First-principles data

formula & space group & theory & result \\
\hline
Y6IrS4 & Cmcm & r2SCAN meta-GGA & ΔE$_f$ -1.86 eV atom⁻¹ \\
Bi$_2$CuMnO$_6$ & C2 & r2SCAN+U & spontaneous magnetization 0.39 T \\
CaLaCrWO$_6$ & Pc & r2SCAN+U & La 5d orbital occupancy per atom 1.2; occupied La 5d band center relative to the valence band maximum -5.05 eV; La 4f orbital occupancy per atom 0.2; occupied La 4f band center relative to the valence band maximum -3.81 eV; Cr 3d orbital occupancy per atom 4.1; occupied Cr 3d band center relative to the valence band maximum -3.56 eV \\
Sc6FeGe2 & P-62m & r2SCAN meta-GGA & unscreened plasma frequency 1.52 eV; root mean square (RMS) electron velocity on the Fermi surface 2.21 ×10⁵ m/s; figure of merit ρ$_{0λ}$ 51.7 ×10⁻¹⁶ Ω m²; smallest principal plasma frequency 1.09 eV; maximum plasma energy ħω_p 2.12 eV; resistivity scaling figure of merit ρλ for the best axis 29.9 ×10⁻¹⁶ Ω m² \\
Co$_3$ZnGa$_2$ & P4/mmm & r2SCAN meta-GGA & magnetic moment 0.00 Bohr magnetons per atom \\
PdSe6I2 & P-1 & r2SCAN+rVV10 & atomic volume 28.6 A^3/atom \\
Mg$_4$GaSn$_4$ & I4/mmm & r2SCAN meta-GGA & average Mg Bader charge 1.44 e; average Ga Bader charge -1.00 e; average Sn Bader charge -1.19 e \\
ordered Cd$_{0.75}$Zn$_{0.25}$Te & P$\bar{4}$3m & r2SCAN+rVV10 & Te 5p orbital occupancy per atom 5.1; occupied Te 5p band center relative to the valence band maximum -2.09 eV \\
Ca$_2$SnVO$_6$ & P2$_1$/c & r2SCAN+U & band gap pressure coefficient -6.3 meV/GPa; computed hydrostatic deformation potential of the gap (dE_g/dlnV) 1.12 eV; computed volume deformation potential of the minimum direct band gap 1.01 eV; log-log slope of magnetic moment versus volume 0.42; bulk modulus 176 GPa \\
CeAgCd$_2$ & Fm$\bar{3}$m & r2SCAN meta-GGA & ΔE$_f$ -0.23 eV atom⁻¹ \\
Zn$_7$Mo$_6$O$_{24}$ & P$\bar{1}$ & r2SCAN+U & splitting between the top valence band and the next same-spin band 2.26 eV \\
C$_{13}$H$_{10}$Cl$_2$O$_3$ & P$\bar{1}$ & r2SCAN + spin-orbit coupling & spin-orbit-induced spin splitting in the valence band 0.00 meV; coefficient α of the SOC-induced valence-band spin splitting 0.00 eV Å; conduction-band spin splitting Δ$_c$ 0.00 meV; k-linear conduction-band spin-splitting coefficient 0.00 eV Å \\
Ca4Ag3In & R-3m & r2SCAN meta-GGA & lightness (L*) 74; CIELAB a* 18; CIELAB b* 5; C* (CIELAB color) 19 \\
ThPo$_2$ & P$\bar{3}$m1 & r2SCAN shifted to the HSE06 gap + spin-orbit coupling & computed absorption onset energy minus bandgap 0.32 eV; direct-transition absorption onset at α = 10 × 10⁴ cm⁻¹ 1.54 eV; α at 589 nm (direct transitions only) 30 per μm; maximum theoretical PV efficiency for a 0.5-micrometer-thick absorber (direct absorption only) 21.8 % \\
MnAu$_{14}$Sb & Amm2 & r2SCAN meta-GGA & Sb 5p orbital occupancy per atom 3.6; occupied Sb 5p band centre relative to E$_F$ -4.55 eV \\
SrIn & I4/mmm & r2SCAN meta-GGA & elastic constant C$_{11}$ 63.4 GPa; elastic constant C$_{12}$ 10.4 GPa; elastic constant C$_{13}$ 21.8 GPa; elastic constant C$_{33}$ 47.0 GPa; elastic constant C$_{44}$ 21.8 GPa; elastic constant C$_{66}$ 21.6 GPa \\